Computed values

Crystal & Symmetry & Theory & Result \\
\hline
cubic MgO3Ta & Pm-3m, no. 221 & PBEsol & volume per atom 12.5 Å³/atom \\
orthorhombic ordered LiGaSe0.5Te1.5 & Fmm2, no. 42 & PBEsol & calculated band gap 0.15 eV \\